Simulation summary

## MoSeTe (space group P63mc), sheet, 1 layer
rev-vdW-DF2 results
mean distance to the closest neighbouring atom: 2.610 Å
distance between the outermost atomic planes: 3.495 Å
unit cell dimension a: 3.421 Å